Computed values

HSE06 run on orthorhombic F₇LaPb₂ (Imm2, #44) finished: calculated least direct gap = 6.17 eV, density = 7.36 g/cm³, energy above competing phases = 56 meV/atom